Computed values

compound & symmetry & method & formation enthalpy [eV atom⁻¹] \\
\hline
BiScO3 & Cm, no. 8 & SevenNet-l3i5 (machine-learned potential) & -2.29 \\